{"compound": "Co₂Mo", "space_group": "Fd-3m", "method": "PET-OMat-S (machine-learned potential)", "G_Hill [GPa]": 125.1, "E_VRH [GPa]": 310.5, "elastic tensor component C11 [GPa]": 363.9, "elastic tensor component C12 [GPa]": 117.4, "elastic tensor component C44 [GPa]": 126.4, "Poisson's ratio νH in the Hill approximation": 0.241}
{"compound": "ordered Zn₀.₇₅Hg₀.₂₅S₀.₇₅Se₀.₂₅", "space_group": "Pm", "method": "PET-OMat-S+D3(BJ) (machine-learned potential)", "G_Hill [GPa]": 24.84, "E_VRH [GPa]": 66.16, "Poisson's ratio νH in the Hill approximation": 0.332, "longitudinal wave velocity of the polycrystalline aggregate [km s⁻¹]": 4.249, "transverse acoustic velocity vT in polycrystalline form [km s⁻¹]": 2.131, "Debye temperature from elastic constants [K]": 255.1}
{"compound": "PtPd₂Co", "space_group": "P2/m", "method": "PET-OMat-S (machine-learned potential)", "G_Hill [GPa]": 69.90, "E_VRH [GPa]": 184.4, "Poisson's ratio νH in the Hill approximation": 0.319, "longitudinal wave velocity of the polycrystalline aggregate [km s⁻¹]": 4.428, "transverse acoustic velocity vT in polycrystalline form [km s⁻¹]": 2.283, "Debye temperature from elastic constants [K]": 312.5}
{"compound": "Ca₂GeO₄", "space_group": "Pbam", "method": "MACE-MPA-0 (machine-learned potential)", "G_Hill [GPa]": 68.21, "E_VRH [GPa]": 172.8, "Poisson's ratio νH in the Hill approximation": 0.267, "longitudinal wave velocity of the polycrystalline aggregate [km s⁻¹]": 7.157, "transverse acoustic velocity vT in polycrystalline form [km s⁻¹]": 4.035, "Debye temperature from elastic constants [K]": 579.3}